First-principles data

We ran PBE0-D3(BJ) on the gas-phase reaction Ir(allyl)(CO)3 → Ir(CO)3 + allyl (remark: not checked against measurements) and found that its bond dissociation enthalpy at 298 K is 262.5 kJ/mol and its reaction entropy at 298 K and 1 bar is 196 J/(mol K).
We ran r2SCAN+rVV10 on monoclinic (P21/c) HfO2 with Sc on 6.25% of the cation sites, compensating vacancies on 1.56% of the O sites and uncompensated vacancies on 1.56% of the O sites (stress-free, one quasi-random Hf30Sc2O62 cell) (remark: not checked against measurements) and found that its mean static permittivity (at fixed strain) is 17.2, its mean optical permittivity is 4.73, its lowest principal static permittivity (at fixed strain) is 14.4, its middle principal static permittivity (at fixed strain) is 17.9 and its highest principal static permittivity (at fixed strain) is 19.3.
When rutile TiO2 with 1 Ca for Ti and 2 F for O in 16 formula units (lowest arrangement found, stress-free, space group P1, the ideal rutile cell's axes a ≤ b) is calculated with DFT (PBEsol) (remark: the same calculation in PBEsol on the r2SCAN+rVV10 structure missed its lab check; the rutile cell can't hold a distortion that may lower it), the optical permittivity along a is 6.46, the optical permittivity along b is 6.43 and the optical permittivity along c is 7.61.
We ran DD-PBE0 on HSE06 geometries on arsenic substituting for aluminum in wurtzite aluminum nitride (P6$_{3}$mc) (charge -3, spin 1/2, about C1 symmetry, nucleus: Al with 4 N at 1.81 to 1.90 Å, 3.22 Å from the atom with the most spin) (remark: this charge is never the stable one) and found that its quadrupole coupling eQVzz/h of ²⁷Al is -4.97 MHz and its net spin on the atom (in its Voronoi cell) is 0.007 electrons.
When ZrO$_{2}$:(Gd,F) in the polar Pca2₁ phase, 6.25% cation-site Gd and 3.12% anion-site F (stress-free, one quasi-random Zr30Gd2O62F2 cell) is calculated with DFT (PBEsol) (remark: not checked against measurements), the lattice constant a is 5.278 Å, the lattice constant b is 5.077 Å and the lattice constant c is 5.100 Å.
When the gas-phase reaction SiCl3(CH2CH2CH3) + cyclo[NHSiH2NHSiH2] → SiCl2(CH2CH2CH3)(cyclo[NSiH2NHSiH2]) + HCl (second reactant: a molecular model of a silazane ring of two Si; surface modeled: silicon nitride) is calculated with transition-state theory with Eckart tunneling on r2SCAN-D4//ωB97X-D3(BJ) (remark: not checked against measurements; a structure keeps a stray imaginary mode; part of the path wasn't followed, so the barrier may be higher), the log10 of the rate constant in cm³ molecule⁻¹ s⁻¹ (100 °C, high-pressure limit) is -23.0, the log10 of the rate constant in cm³ molecule⁻¹ s⁻¹ (200 °C, high-pressure limit) is -21.6, the log10 of the rate constant in cm³ molecule⁻¹ s⁻¹ (300 °C, high-pressure limit) is -20.6 and the log10 of the rate constant in cm³ molecule⁻¹ s⁻¹ (400 °C, high-pressure limit) is -19.9.
We ran DD-RSH-CAM on silicon substituting for selenium in rhombohedral indium monoselenide (on the 3a site with 3 In neighbours at a mean 2.65 Å) (remark: a further charge may be stable; a charge may not be stable) and found that its lowest stable charge is -2 e.
We ran transition-state theory on r2SCAN+rVV10 (no better than guessing on published processes) on the initial uptake of MoCl5 after the inhibitor butylphosphonic acid (100 Pa; a full layer wherever it stays) on bare Mo(110) vs. AlN(0001) with θ(NH$_{2}$) = 0.75 and θ(NH$_{3}$) = 0.25 per top Al atom (precursor at 10 Pa) (remark: this method missed its lab check on sticking probabilities; first steps on ideal surfaces, not a film's selectivity; the limits are for a further step that takes 1 s or no time; this approach missed its lab check on selectivity) and found that its lower limit of log10 of the uptake rate on Mo(110) over that on AlN (250 °C) is -34.4 and its upper limit of log10 of the uptake rate on Mo(110) over that on AlN (250 °C) is 3.2.
We ran HSE06 on r2SCAN+rVV10 geometries on the 180° domain wall on (100) in tetragonal BaTiO3 (at -2.5% biaxial strain across the polar axis) (remark: not checked against measurements; may not be converged with the cell's length) and found that its barrier for the whole wall to move one step is 163.2 mJ/m².
When the reaction Hf* + 4 Cl* + 2 HBr(g) → Hf vacancy + HfCl2Br2(g) + 2 HCl(g) at a top Hf atom (originally bonded to 4 O and 3 Cl) on chlorinated ($\bar{1}$11)-oriented slab of monoclinic HfO$_{2}$ with 9.2 × 10¹⁴ chlorine atoms per cm² (1.31 nm² cell) is calculated with ωB97M-V//r2SCAN+rVV10 (remark: r2SCAN+rVV10 missed its lab check on which materials etch; includes the strain of a crowded layer; may include a rearrangement of the surface), the overall reaction energy per atom removed is 1.78 eV.
We ran r2SCAN-D4//ωB97X-D3(BJ) on gaseous Ir(MeCp)(CO) (name: carbonyl(methylcyclopentadienyl)iridium) (remark: not checked against measurements) and found that its anion vertical detachment energy is 1.68 eV.
When SiCHCH$_{2}$ adsorbed on the Cu (111) facet is calculated with rev-vdW-DF2, the net Bader charge on the adsorbate is 0.34 e, the work function change on adsorption (one adsorbate per 0.9 nm²) is -0.62 eV and the highest harmonic wavenumber of the adsorbate is 3106 cm-1.
When perovskite-type PbTiO$_{3}$ ((001) film at +3% biaxial strain, space group Pmc21) is calculated with r2SCAN+rVV10 (remark: not checked against measurements; functionals give different space groups), the strain energy relative to the stress-free cell is 79.8 meV per formula unit and the mean in-plane stress (positive if tensile) is 3.6 GPa.
We ran r2SCAN-D4//ωB97X-D3(BJ) (ωB97X-V for some structures) on the gas-phase reaction MoOF4 + HOSiH2OSiH2OH → Mo(OSiH2OSiH2OH)(OH)F4 (second reactant: a molecular model of a pair of neighbouring silanols; surface modeled: silica) (remark: not checked against measurements; a proton relay through the neighboring OH wasn't searched, and can be far lower) and found that its activation enthalpy at 298 K (from separated reactants, singlet path) is 54.3 kJ/mol.
When the 180° ferroelectric domain wall parallel to (010) in the polar orthorhombic (Pca2_1) phase of Hf$_{0.5}$Zr$_{0.5}$O$_{2}$ (with the tetragonal pattern kept and the polar layers in register, cations ordered in planes that alternate along c) is calculated with HSE06 on r2SCAN+rVV10 geometries (remark: not checked against measurements), the computed band gap (of a single domain, on the supercell's k-mesh) is 5.62 eV, the computed band gap (with the walls, on the supercell's k-mesh) is 5.55 eV, the valence band edge relative to a single domain's is 0.09 eV and the conduction band edge relative to a single domain's is 0.02 eV.
We ran r2SCAN meta-GGA on an O vacancy with added 2 H near the interface of amorphous Al2O3 on amorphous InGa3Zn2O8 (5.2 Å into the amorphous Al2O3 from interface 1) (remark: one site in one model; one charge is only metastable; the passivant doesn't stay bonded at the defect; the same calculation in HSE06 missed its lab check) and found that its transition level above valence band of amorphous InGa3Zn2O8 (+4/+3) is 3.53 eV and its transition level above valence band of amorphous InGa3Zn2O8 (+3/+2) is -0.70 eV.
We ran r2SCAN+rVV10//rev-vdW-DF2 on the H-elimination step cyclo[C(CHCH)CHCHCHCH]* → cyclo[C(CHC)CHCHCHCH]* + H* on an Rh(111) slab (remark: not checked against measurements; the slab's lower magnetic state isn't used) and found that its reaction energy (each species adsorbed separately) is -0.05 eV.
When the gas-phase reaction B(OtBu)3 + HF → BF(OtBu)2 + tBuOH is calculated with r2SCAN-D4//PBE0-D3(BJ) (remark: not checked against measurements), the reaction enthalpy at 298 K is -24.2 kJ/mol.
When the second intermediate in the aqueous cleavage of the Si-Ge bond of SiH(GeH3)F-GeH3 (a cluster model of SiGe) by water (3 further explicit waters, in pure water, associative path; at this point: with the bond broken and a new group on the center) is calculated with B3LYP-D4/C-PCM, the Si-Ge distance (bond to the leaving group) is 4.313 Å, the Si-O distance (new bond) is 1.647 Å and the angle between the new bond and the bond to the leaving group is 40 degrees.
We ran ωB97X-D3(BJ) on gaseous MoCl3I⁻ (quartet, anion of: trichloroiodomolybdenum) and found that its largest Cl-Mo-I angle is 142 degrees.
When the elementary step Ta(CH$_{3}$)Cl$_{2}$* + * → Ta(CH$_{3}$)Cl* + Cl* on Al$_{3}$Ta(110) with Al termination is calculated with rev-vdW-DF2 (remark: this method puts whole depositions too far uphill), the reaction energy (each species adsorbed separately) is 0.23 eV.
When an O vacancy holding one H (charge 0; with one electron trapped on metals) in amorphous indium gallium zinc oxide with an atomic ratio of In:Ga:Zn = 2:1:3 is calculated with LAK on r2SCAN geometries (remark: not checked against measurements; a learned potential made the glass; such forms are almost never the stable ones; most sites may ionize in a larger cell), the standard deviation of the whole ESR pattern from In, Ga and H hyperfine splittings (mean over 6 sites) is 260.0 mT, the standard deviation of the whole ESR pattern from In, Ga and H hyperfine splittings (lowest of 6 sites) is 67.2 mT, the standard deviation of the whole ESR pattern from In, Ga and H hyperfine splittings (highest of 6 sites) is 550.8 mT and the scatter (1σ) of the standard deviation of the whole ESR pattern from In, Ga and H hyperfine splittings (over 6 sites) is 166.0 mT.
We ran LC-ωPBE-D3(BJ)/SMD//B3LYP-D4 on Si(OSiH$_{3}$)$_{3}$-OH + NH$_{4}$⁺/F⁻ (aqueous Si–O cleavage, SiO$_{2}$ cluster model) (3 further explicit waters, etchant at 1 mol/L, its parts already together, associative path) (remark: this method missed its lab check) and found that its Gibbs energy of the reactant complex relative to the separated reactants (25 °C) is 16.8 kJ/mol, its Gibbs energy of the first transition state relative to the separated reactants (Si-F forms, 25 °C) is 48.2 kJ/mol, its Gibbs energy of the first intermediate relative to the separated reactants (adduct, 25 °C) is 28.9 kJ/mol, its Gibbs energy of the second intermediate relative to the separated reactants (adduct, 25 °C) is 54.4 kJ/mol, its Gibbs energy of the third transition state relative to the separated reactants (Si-O breaks, 25 °C) is 75.3 kJ/mol and its Gibbs energy of the product complex relative to the separated reactants (25 °C) is 29.1 kJ/mol.
We ran scalar-relativistic r2SCAN on an isolated system of one neutral molybdenum atom and one neutral tin atom (lowest electronic state found, spin-unrestricted) and found that its expectation value of S² (0.35 Å apart) is 6.01, its expectation value of S² (0.4 Å apart) is 6.02, its expectation value of S² (0.45 Å apart) is 6.02, its expectation value of S² (0.5 Å apart) is 12.04, its expectation value of S² (0.6 Å apart) is 0.00 and its expectation value of S² (0.7 Å apart) is 0.00.
When the reaction HCHO* → HCO* + H* on Ru(10-15) is calculated with rev-vdW-DF2, the C-H distance in the transition state (breaking bond) is 1.60 Å, the magnitude of the transition state's imaginary frequency (rigid slab) is 576 cm-1, the net Bader charge on the adsorbate in the transition state is -0.45 e and the zero-point correction to the forward barrier is -0.12 eV.
When an O atom (bonded to 3 In and 1 Ga; 3.38 Å from the defect) at interstitial H (charge -1; as H on metal; nearest metals Zn at 1.9 Å, In at 1.9 Å, In at 2.1 Å, In at 3.2 Å and In at 3.3 Å) in amorphous indium gallium zinc oxide with an atomic ratio of In:Ga:Zn = 2:2:1 is calculated with HSE06 on r2SCAN geometries (remark: such values missed their lab check; a learned potential made the glass; usually not the lowest form at this charge), the quadrupole coupling C_Q of ¹⁷O is -1.42 MHz.
We ran r2SCAN molecular dynamics on the recoil ejection of SiH2 from the surface of slab of Si$_{0.5}$Ge$_{0.5}$(100)-(2×1) with each dimer atom capped by a single H and HCl subsequently added at an areal density of 0.8 nm⁻² (kick along the outward normal to the group SiH2 as a whole, which has 2 Si-Si bonds to the surface and whose Si lies 1.84 Å below the highest atom, 1.22 nm² cell at 0 K) (remark: not checked against measurements) and found that its outward kinetic energy left to the SiH2 once it has escaped (estimated after a recoil of 6.202 eV) is 0.13 eV and its outward kinetic energy left to the SiH2 once it has escaped (estimated after a recoil of 7.483 eV) is 1.72 eV.
When the reaction Ir(acac)(CO)2(g) + 3 O3(g) → Ir(s) + 7 CO(g) + 7/2 H2(g) + 3 O2(g) (acac: acetylacetonate) is calculated with ωB97M(2) with measured sublimation enthalpies (remark: the same calculation in ωB97M-V missed its lab check), the reaction enthalpy at 298 K is -5.87 eV.
We ran transition-state theory on rev-vdW-DF2//r2SCAN+rVV10 (no better than guessing on published processes) on the initial uptake of tricarbonyl(trimethylenemethane)ruthenium after the inhibitor benzaldehyde (100 Pa; a layer with a one-molecule gap in each cell wherever it stays) on bare Ru(0001) versus amorphous SiO2 with 4.1 OH per nm² (precursor at 10 Pa) (remark: this method missed its lab check on sticking probabilities; first steps on ideal surfaces, not a film's selectivity; one patch of a glass that a learned potential made; the limits are for a further step that takes 1 s or no time; the reference surface relaxed to a lower form; the slab has a lower form; this approach missed its lab check on selectivity; uptake on Ru(0001) may be too high) and found that its lower limit of log10 of the uptake rate on Ru(0001) over that on SiO2 (250 °C) is 3.5, its lower limit of log10 of the uptake rate on Ru(0001) over that on SiO2 (350 °C) is 3.0, its upper limit of log10 of the uptake rate on Ru(0001) over that on SiO2 (250 °C) is 5.8 and its upper limit of log10 of the uptake rate on Ru(0001) over that on SiO2 (350 °C) is 7.0.
We ran PBEsol + defect scattering theory on a vacancy on the aluminum sublattice in Al$_{3}$Zr (zirconium trialuminide) (I4/mmm) (the 4c Al site, D023 structure) (remark: not checked against measurements) and found that its residual resistivity in the dilute limit (averaged over directions) is 19.2 μΩ cm per at.%.
We ran r2SCAN meta-GGA on an O atom (bonded to 2 In and 1 Ga; 3.17 Å from the defect) at an O vacancy (charge +2; the missing O was bonded to 1 In, 1 Ga and 1 Zn; nearest metals Zn at 2.2 Å, In at 2.2 Å, Ga at 2.3 Å, Zn at 3.3 Å and In at 3.4 Å) in amorphous indium gallium zinc oxide with an atomic ratio of In:Ga:Zn = 4:2:3 (remark: not checked against measurements; a learned potential made the glass; without the cell's charged background, about 0.2 eV higher per unit of positive charge; with the core hole its sign may differ) and found that its initial-state O 1s binding-energy shift (relative to its element's mean in the defect-free film) is 0.20 eV and its initial-state O 1s binding-energy shift (relative to the same atom without the defect) is 0.15 eV.
We ran r2SCAN meta-GGA on WSi2 (I4/mmm) (C11b structure, in shear on (001) along [110], other stresses relaxed) (remark: this method missed its lab check) and found that its ideal shear strength (first peak of the true stress) is 39.5 GPa and its ratio of the ideal strength to the shear modulus is 0.179.